rev-vdW-DF2//r2SCAN+rVV10 gives (dimethylamino)dimethyl(3,3,3-trifluoropropyl)silane adsorbed on amorphous SiO2 with 4.1 OH per nm² (1.45 nm² cell) (remark: not checked against measurements; one patch of a glass that a learned potential made; the slab has a lower form) a molecular ΔE_ads (negative for binding) of -1.11 eV.